Simulation summary

Task: estimate the r²SCAN shifted to the HSE06 gap result for La3CuSnS7 (P63).
Answer: refractive index at long wavelengths 2.53, electronic permittivity 6.42, refractive index at 589 nm 2.69, birefringence at long wavelengths 0.072, birefringence at 589 nm 0.090 and Abbe number 12